Simulation summary

amorphous mixed oxide of indium, gallium and zinc in the atomic proportions 4:1:1, O atom (of a hydroxyl; neighbours In at 2.11 Å (which has 5 O), In at 2.15 Å (5 O); H at 0.990 Å; 0.99 Å from the defect) at interstitial H (charge +1; as a hydroxyl; nearest metals In at 2.6 Å, In at 2.6 Å, In at 2.7 Å, In at 3.2 Å and In at 3.5 Å) by LAK ΔSCF on r2SCAN geometries (remark: a learned potential made the glass; the structure isn't a minimum in HSE06; without the cell's charged background, about 0.2 eV higher per unit of positive charge) -> O 1s XPS binding energy shift vs. the mean over O atoms in the defect-free film 1.21 eV
single chlorine solute atom on a substitutional site 4.4 Å below the (10-11) surface of ruthenium by rev-vdW-DF2 (remark: this method missed its lab check on pure metals) -> substitution energy ΔE_sub (Cl source: HCl gas minus 0.5 H2, Ru sink: solid Ru) 4.31 eV
(101) surface of α-cristobalite SiO2 with a single-silanol density of 4.9 nm⁻², O atom (in C9H17N2O3Zr; bonded to 2 O) of the adsorbed product of the step O-Zr(C5H5)(NMe2)2* + O3 → O-Zr(C5H5)(NMe2)(NMeCH2-OOOH)* (earlier: ZrCp(NMe2)3 binds at O-H and loses NMe2 as HNMe2), surface concentration Γ = 0.61 nm⁻² by r2SCAN ΔSCF on r2SCAN+rVV10 geometries (remark: its lab check passed, but had no case like this; the product may have lower forms; less sure, as electrons probably drifted into a level that the hole pulls down) -> O 1s XPS binding energy referred to the vacuum level of the surface before adsorption and calibrated to a single measured peak 540.40 eV, O 1s CLS relative to the substrate component 2.43 eV, final-state term of ΔE_B(O 1s) relative to the substrate peak -0.68 eV
gaseous silicon difluoride (SiF2), F atom (bonded to Si; one of 2 alike), free gas-phase molecule by r2SCAN+rVV10 -> length of the F–Si bond 1.60 Å
reaction Mo(CO)* → Mo* + CO* on Mo/N-terminated β-Mo2N(001) by r2SCAN+rVV10//rev-vdW-DF2 (remark: this method puts whole depositions too far uphill) -> reaction energy with each species adsorbed separately 0.30 eV
amorphous InGaZnO4 with 6.9 OH per nm², reaction O-H* + O-SiHCl2* → (O)2SiHCl* + HCl (later ligand exchange; following O-H* + SiHCl3 → O-SiHCl2* + HCl; the grafted Si is bonded to one O of the surface), 1.16 nm² cell by r2SCAN+rVV10 (remark: one patch of a glass that a learned potential made; the saddle covers only part of the step) -> transition-state interatomic distance of the H–Cl bond made in the reaction 2.31 Å, transition-state interatomic distance of the Si–O bond made in the reaction 2.05 Å, d(O–H) at the TS (bond cleaved) 0.96 Å, d(Si–Cl) at the TS (bond cleaved) 2.13 Å, lower bound on the magnitude of the imaginary frequency at the transition state 37 cm⁻¹
Dy-doped wurtzite AlN with Dy on 4.17% of cation sites, cell and ions relaxed to zero stress, single Al46Dy2N48 SQS cell by HSE06 (remark: the same calculation in r2SCAN+rVV10 missed its lab check) -> high-frequency dielectric constant perpendicular to the c axis 4.26, high-frequency relative permittivity ε_∞ along c 4.42
a 5-layer stack of WSe2 in AbA BaB AcA BaB AbA stacking, sites lettered from the bottom, anions in capitals by rev-vdW-DF2 with spin-orbit coupling (remark: not checked against measurements) -> computed E_gap 0.92 eV
Si3Ge (P-4m2) with In on 1.04% of the Si sites (3.8×10²⁰ cm⁻³), ordered alloy, periodic array of neutral dopants, site beside 2 Si and 2 Ge, at the undoped r2SCAN lattice, site symmetry mm2, no spin-orbit coupling by TASK on r2SCAN geometries (remark: not checked against measurements; another form is close in energy, and other methods may prefer it) -> Fermi level depth below the valence band maximum (undoped host, rigid-band approximation, same hole concentration) 0.209 eV, N(E_F) of the undoped host with rigid bands at the same hole concentration 3e+21 per eV per cm³
the gas-phase reaction Al(CH2CHCH2)(CH3)2 → Al(CH2CHCH)(CH3) + CH4 by ωB97M(2)//PBE0-D3(BJ) (remark: not checked against measurements) -> molar reaction enthalpy at 298 K 83.5 kJ/mol
Heusler LiAg2In [Fm-3m], single-crystalline, specularity parameter p = 0, average over crystal orientations by r2SCAN + a Boltzmann size-effect model (remark: not checked against measurements; its bulk resistivity comes from a calculation that missed its lab check) -> 295 K resistivity of a 5 nm-thick film 16.1 micro-ohm cm, 295 K resistivity of a 10 nm-thick film 11.9 micro-ohm cm, 295 K resistivity of a 20 nm-thick film 9.56 micro-ohm cm, 295 K resistivity of a 50 nm-thick film 8.17 micro-ohm cm
pristine β-Ga2O3(010), ligand transfer O* + COCl2 → O-COCl* + Cl*, which hands Cl to a top Ga atom (originally bonded to 3 O), A = 1.37 nm² per surface cell by r2SCAN+rVV10 (remark: the surface is metastable, as it has a lower form) -> r(Cl-Ga) at the TS, bond formed 2.47 Å, r(C-O) at the TS, bond formed 2.02 Å, r(C-Cl) at the TS, bond broken 1.85 Å, ν_imag of the transition state (lower bound) 196 cm⁻¹
single sulfur solute atom on a substitutional site 2.5 Å below the (110) surface of copper by rev-vdW-DF2 (remark: this method missed its lab check on pure metals) -> incorporation energy of S in place of Cu (vs. gaseous H2S less H2 for S, crystalline Cu for the removed atom) 0.51 eV, impurity segregation energy, E(this site) − E(same site type 3.7 Å deep) -0.05 eV
dissociative ionization of gaseous LaFCl2 into LaCl2 + F⁺ + 2 e⁻ by electron impact by B2GP-PLYP-D3(BJ)//ωB97X-D3(BJ) (remark: not checked against measurements) -> thermodynamic threshold energy at 0 K 24.04 eV
Ta(HBr)(NH)Br* decomposition to Ta(NH)Br* and HBr* over the N-terminated (10-11) facet of epsilon-TaN by rev-vdW-DF2 (remark: the saddle is mainly another motion than the bond's breaking; further bonds break past the saddle) -> Ta-Br bond length in the transition state (breaking bond) 3.55 Å, rigid-slab imaginary frequency at the first-order saddle point, given as a positive number 67 cm⁻¹, q_Bader(ads) at the TS -0.13 e, ZPE correction to E_a,fwd -0.01 eV
bromellite (BeO), Mg incorporated on the Be sublattice, uncharged defects at 1E20/cm3, mean over crystal directions by r2SCAN + T-matrix and Boltzmann transport (remark: this method missed its lab check) -> suppression of the phonon thermal conductivity at room temperature 44 %, 300 K thermal resistivity rise due to defects 2.2 m K/kW
Ca2MgPt2 [Immm] by RPBE + Boltzmann transport (remark: the same calculation in r2SCAN missed its lab check) -> electron mean free path λ along a at 295 K, from the ρλ product and the phonon-limited resistivity 17.0 nm, electron mean free path λ along b at 295 K, from the ρλ product and the phonon-limited resistivity 16.6 nm, electron mean free path λ along c at 295 K, from the ρλ product and the phonon-limited resistivity 17.0 nm, current-weighted electron MFP along a at 295 K 18.1 nm, current-weighted average electronic mean free path in the b direction at 295 K 18.3 nm, current-weighted electron mean free path along the c axis at 295 K 18.9 nm
the midpoint of the slip by 1/6[11-2] on (111) in a random fcc Ag0.917Mg0.083 alloy, without segregation by r²SCAN (remark: rough) -> fault-normal dilatation 0.05 Å
TiN(111), with a full layer of O in the places of the next N, and H on one O in three, reaction Ru(tmm)(CO)3 → Ru(tmm)(CO)2* + CO (Ru(tmm)(CO)3 = tricarbonyl(trimethylenemethane)ruthenium) at a full inhibitor layer of trimethoxy(propyl)silane (bound by Si(nPr)(OMe)3 + H* → SiC5H13O2* + CH4O; 1.8 per nm²), 1.62 nm² cell, gas at 10 Pa by transition-state theory on r2SCAN+rVV10 (remark: not checked against measurements; from a constrained structure, not a true saddle; the separated products may be too high; with estimated vibrations) -> log₁₀ of the net reaction rate per surface site (s⁻¹) at 150 °C, side reactions ignored -19.2, log₁₀ of the net reaction rate per surface site (s⁻¹) at 250 °C, side reactions ignored -15.6, log₁₀ of the net reaction rate per surface site (s⁻¹) at 350 °C, side reactions ignored -13.1
β-Si3N4(0001) with 6.0 NH2 and 6.0 NH per nm², etch step (*N)SiF3 + HCOOH(g) → *NH + SiF3(OCHO)(g) (HCOOH breaking the last Si-N back bond; once the site has reacted with 2 HF), 1.50 nm² cell by ωB97M-V//r2SCAN+rVV10 (remark: r2SCAN+rVV10 missed its lab check on barriers) -> activation energy E_a, referenced to the adsorbed state 0.86 eV, TS energy relative to separated reactants 0.20 eV, E_TS − E_intermediate for the reverse step 1.19 eV, effective barrier including desorption, defined as the largest rise from any state to a later state 0.98 eV
amorphous oxide of In and Ga in the atomic ratio 1:2, O vacancy holding two H (charge +1; as H2; the missing O was bonded to 4 Ga; nearest metals Ga at 1.9 Å, Ga at 2.2 Å, Ga at 2.3 Å, Ga at 2.3 Å and Ga at 3.3 Å) by r²SCAN (remark: not checked against measurements; a learned potential made the glass; this form is never the stable one in HSE06) -> second-moment width √M_2 of the full In, Ga and H ESR hyperfine envelope 73.1 mT, root-mean-square width of the entire electron spin resonance spectrum arising from indium, gallium and hydrogen hyperfine interactions (neglecting the nucleus that broadens it most) 15.8 mT, spin participation ratio (as a fraction of a cell of about 180 atoms) 0.042
CH2CHCH2* dissociation to CH2CCH2* + H* on Ni-terminated δ-Ni2Si(100) (cell axes ordered b < a < c) by harmonic transition-state theory on optB88-vdW//rev-vdW-DF2 (remark: the same calculation in rev-vdW-DF2 missed its lab check on barriers) -> 200 °C forward rate constant, log10(k/s⁻¹) -0.1, 300 °C forward rate constant, log10(k/s⁻¹) 2.1, 400 °C forward rate constant, log10(k/s⁻¹) 3.7, log₁₀(k_−1/s⁻¹), reverse step, per site with θ = 1 for each reacting adsorbate, T = 300 °C 8.3
F-substituted AlN(0001) (3.0 NH2 replaced per nm², top Al initially 75% NH2-capped and 25% NH3-capped), A = 1.00 nm² per surface cell by r2SCAN+rVV10 (remark: the polar slab has an unscreened field) -> average Bader charge, before surface modification, on surface Al atoms that receive 1 added F 2.50 e, avg. Bader partial charge, surface Al carrying 1 added F, after modification 2.53 e, initial mean bond distance to back-bonded N neighbours, intact bonds, for surface Al that takes up 1 added F 1.898 Å, d_bb(Al–N), mean over intact back bonds, after modification, surface Al bonded to 1 added F 1.880 Å
Mo(110) clean surface, reaction MoO2Cl2 → MoOCl2* + O* (dissociative adsorption), lateral cell area of 1.12 nm² by RPBE//r2SCAN+rVV10 (remark: r2SCAN+rVV10 missed its lab check on barriers; a lower path may exist; other bonds change too) -> activation energy from the start of the reaction path 0.08 eV, transition state energy with respect to the isolated reactants -2.55 eV, energy barrier of the reverse step 0.38 eV
SrTiO3 perovskite, coherent epitaxial (110) film on SrMoO3 substrate, space group P1, axes a_pc ≤ b_pc by r2SCAN+rVV10 (remark: not checked against measurements; the cell is polar, so this may be a frozen ferroelectric's response; its symmetry isn't settled; omits the quantum motion that keeps real SrTiO3 non-polar) -> P_ionic from formal oxidation states 18.9 μC/cm²
bare monoclinic HfO2(-111), ligand transfer O* + Hhfac → O-H* + hfac*, which hands hfac to a top Hf atom (originally bonded to 6 O), 1.31 nm² cell by r2SCAN+rVV10 (remark: not checked against measurements; no saddle was found; the barrier from the intact adsorbed state is unknown) -> activation energy from the initial state 0.00 eV
the gas-phase dissociative ionization e⁻ + MoO(OH) → Mo(OH)⁺ + O + 2 e⁻ by r2SCAN-D4//ωB97X-D3(BJ) (remark: not checked against measurements) -> thermodynamic threshold energy at 0 K 14.44 eV
ordered Hf0.5Zr0.5O2 [Cmmm], Na at an interstitial site by r2SCAN with HSE06 band edges + a polaron self-interaction correction (remark: the carriers may be the host's own; a lower state may be missing) -> ZPL for capture of a valence-band hole (initial charge state 0) 4.73 eV, E_rel (h⁺ capture at q = 0) 0.85 eV, mean energy of the phonons coupled to hole capture by a centre of charge 0 76 meV, lower-bound Huang-Rhys factor for capture of a hole by the defect with charge 0 11.2, classical hole capture barrier from the configuration coordinate diagram (initial charge 0) 4.41 eV, PL FWHM (300 K, hole capture, initial charge 0) 0.63 eV
V_O defect in amorphous In-Ga-Zn oxide, In/Ga/Zn = 3/1/1, structure 2, 168 atoms per cell by HSE06 + transition-state theory with r2SCAN prefactors (remark: a learned potential made the glass; not checked against measurements) -> activation energy of the defect diffusion coefficient, charge +2, 100–400 °C 1.63 eV, common logarithm of the pre-exponential diffusion constant D₀ in cm² s⁻¹, charge state +2, 100 to 400 °C -1.4
Si(110) surface with all other surface sites capped by H, reaction CH3* + H* → CH4(g) (recombinative desorption) at two top atoms that surface each other across a trough (Ge-CH3 and Ge-H), lateral cell area of 1.25 nm² by HSE06-D3(BJ)//r2SCAN+rVV10 with a CCSD(T) cluster correction (remark: r2SCAN+rVV10 missed its lab check on barriers; a state with two lone dangling bonds may have a lower, spin-polarized form) -> activation energy from the start of the reaction path 2.81 eV
gas-phase reaction GaMe2(Me-amd) → GaMe2 + Me-amd, Me-amd: N,N'-dimethylacetamidinato by ωB97M-V//PBE0-D3(BJ) (remark: not checked against measurements; unsure, as CCSD(T) disagrees) -> reaction enthalpy for bond cleavage at 298 K 401.8 kJ/mol, free energy change ΔG for the reaction at 298 K, 1 bar 347 kJ/mol, free energy change ΔG for the reaction at 500 K, 1 bar 307 kJ/mol, free energy change ΔG for the reaction at 700 K, 1 bar 267 kJ/mol
Al at Hf's lattice site in an m-HfO2(010) stack between W(110) electrodes, in the m-HfO2 dielectric, 10.5 Å from the terminating plane of the electrode at interface 1, first shell of 7 O, density per area 9.4×10¹³ cm⁻² by r²SCAN (remark: one site in one model) -> defect charge q for the Fermi level at that of the electrode -1 e, defect-induced gain in Bader electrons of the electrode -0.24, QTAIM atomic charge of Al 2.60 e, distance from the Al atom to its nearest bonded neighbour, O 1.85 Å